Simulation summary

HSE06 run on monoclinic HfO2 (space group P21/c), S on O's site next to W on Hf's site, charge -1, spin 3/2, on the O site with 3 Hf at a mean 2.08 Å, about C1 symmetry, nucleus: Hf with 6 O at 2.09 to 2.21 Å and 1 S at 2.40 Å, 4.39 Å from the atom with the most spin (remark: hardly checked against measurements for such a metal; the isotropic part lacks core polarization) finished: isotropic hyperfine coupling constant of ¹⁷⁷Hf = 8.76 MHz, axial part (A∥ − A_iso)/2 of the ¹⁷⁷Hf hyperfine tensor = 0.54 MHz